{"compound": "BaSrZr2O6", "space_group": "Imm2", "system": "+2.4% uniaxial strain along [001], other dimensions held", "method": "r2SCAN", "energy relative to the unstrained cell [meV/atom]": 7.148, "uniaxial stress, positive in tension [GPa]": 6.864}
{"compound": "HfWB", "space_group": "P3m1", "system": "on the lattice of HfWC", "method": "r2SCAN", "elastic constant C13 [GPa]": 151.0, "elastic constant C33 [GPa]": 451.0, "elastic constant C44 [GPa]": 37.66, "Poisson's ratio (Hill average)": 0.378, "longitudinal speed of sound in a polycrystal [km/s]": 4.714, "transverse speed of sound in a polycrystal [km/s]": 2.085}